When a lone Cu atom adsorbed on Ir(111) with both in-plane lattice constants expanded by 1.5% is calculated with transition-state theory on r²SCAN+rVV10 (remark: not checked against measurements; the program warned about an electronic state; only a scale, as the barrier is under 3 kT), the hopping rate per path in the easiest direction at 400 °C is 1.2e+11 s⁻¹.

We ran RPBE + a wind-force scattering model on the hop of a host Al atom into an adjacent Al vacancy in AlOs (space group Pm-3m) (3 Å jump with fractional vector 1, 0, 0) (remark: the same calculation in r2SCAN missed its lab check; its sign is often wrong in transition metals) and found that its electromigration wind-force coefficient K, Z*$_{wind}$ × ρ, with j parallel to the jump vector (negative = force in the direction of electron flow) is 93 micro-ohm cm.